Computed values

MgAg (100) on a MoSi₂ (001) substrate | r²SCAN+rVV10 | work of separation W_sep 2.77 J/m^2 | shortest distance across the interface 2.84 angstrom | Φ(film) − Φ(substrate) -1.06 eV
Au (111) on an YN (100) substrate | r²SCAN+rVV10 | shortest distance across the interface 2.37 angstrom | interface dipole potential 2.26 eV